Simulation summary

| compound | symmetry | case | functional | remark | result |
|---|---|---|---|---|---|
| zinc-blende Ge$_{0.5}$Si$_{0.5}$ | - | Nb incorporated on the Ge sublattice, ordered configuration, -1 charge state, 2 unpaired spins | HSE06 | from a small supercell, whose images affect the defect strongly | distance between Nb and its 4 nearest Si neighbours 2.49 Å; spring constant along the Nb–Si axis for each of the 4 nearest Si atoms 9.5 eV/Å² |
| diamond cubic Si | Fd-3m | Nb on Si's site, charge +1, Nb relaxed off the site | r²SCAN | - | niobium–silicon separation (3 closest Si atoms neighbouring Nb or its initial position) 2.46 Å; Nb–Si bond-stretching force constant k (3 closest Si among the neighbours of Nb and of its original site) 10.0 eV/Å²; d(Nb–Si) for the 4th closest Si atom among the neighbours of Nb and of its initial site 2.78 Å; radial force constant for the 4th shortest Nb–Si contact (counting Si atoms neighbouring Nb or its unrelaxed site) 2.8 eV/Å²; interatomic distance between Nb and the 5th through 7th closest of the silicon atoms adjacent to it or to its unrelaxed position 3.12 Å; Nb–Si stretching force constant for the 5th to 7th nearest Si among the neighbors of Nb and of its initial site 0.5 eV/Å² |
| 4H-SiC | P63mc | Nb on C's site, 4H polytype, quasi-cubic (k) C site, charge +2, 1 unpaired electron, Nb relaxed off the site | r²SCAN | - | d(Nb–Si) for the 4th closest Si atom among the neighbours of Nb and of its initial site 2.67 Å; radial force constant for the 4th shortest Nb–Si contact (counting Si atoms neighbouring Nb or its unrelaxed site) 4.7 eV/Å² |